Calculated properties

Task: estimate the PBE0-D3(BJ)//ωB97X-D3(BJ) result for the gas-phase ion-pair formation e⁻ + BF(NH2) → BF⁺ + NH2⁻ + e⁻ (remark: not checked against measurements).
Answer: thermochemical threshold energy at 0 K 13.93 eV

Task: estimate the CCSD(T)//ωB97X-D3(BJ) result for the dissociative (e,2e) ionization of gas-phase IrCl3(NH2) to NH2⁺ and neutral IrCl3 (remark: not checked against measurements).
Answer: thermochemical threshold energy at 0 K 13.78 eV

Task: estimate the B2GP-PLYP-D3(BJ)//ωB97X-D3(BJ) result for the reaction ZrCl(OH)3(g) + e⁻ → Zr(OH)3(g) + Cl⁻(g) (remark: not checked against measurements).
Answer: thermochemical threshold energy at 0 K 1.65 eV

Q: What does r2SCAN-D4//ωB97X-D3(BJ) give for the gas-phase dissociative ionization e⁻ + Mo(NMe2)4 → Mo(NMe2)3 + NMe2⁺ + 2 e⁻ (remark: not checked against measurements; a ground state's spin is unsure; the ion is taken intact, though it has a lower isomer)?
A: The thermochemical threshold energy at 0 K is 11.34 eV.